Calculated properties

With DFT-LDA, we obtain for Ba3PtO4 (space group I4/mmm) (biaxially strained by -1% in the (001) plane) a lowest q = 0 optical phonon frequency ν_opt (minus sign if imaginary) of -28.68 cm^-1.